First-principles data

At the r2SCAN+U shifted to the HSE06 gap level, Tl2NiCo3F12 [C2/m, monoclinic] shows a b-axis refractive index at 589 nm of 1.74, a n(589 nm) at 17° from the a axis of 1.75 and a n at 589 nm along the indicatrix axis 52° from the crystallographic c axis of 1.90. At the r2SCAN+rVV10 shifted to the HSE06 gap level, Cd2SiS4 [I-42m, tetragonal] shows a real part of the refractive index at 589 nm with the electric field perpendicular to c of 2.33 and a real part of the refractive index for E ∥ c at 589 nm of 2.28. At the r2SCAN shifted to the HSE06 gap level, NaSeF5 [Pnma, orthorhombic] shows a refractive index n along [100] at λ = 589 nm of 1.55, a b-axis refractive index at 589 nm of 1.56 and a real part of the refractive index for E ∥ c at 589 nm of 1.44. At the r2SCAN shifted to the HSE06 gap level, Ca3Cu2Si4O14 [C2/c, monoclinic] shows a 589 nm index of refraction with vibration direction approximately normal to (100) of 1.91, a b-axis refractive index at 589 nm of 2.01 and a n at 589 nm along the indicatrix axis 4° from the crystallographic c axis of 2.15.